DFT results

Compound, Functional, Remark, Energy of the substitutional Mg above the most stable state of Mg there [eV], Energy of the pair of substitutional Mg and a vacancy on Rh sites above the most stable state of Mg there [eV], Energy of the Mg interstitial or interstitialcy above the most stable state of Mg there [eV]
magnesium diffusion along the Σ5 (210)[001] symmetric tilt grain boundary in fcc rhodium, r2SCAN meta-GGA, this method missed its lab check, 0.00, 0.58, 1.11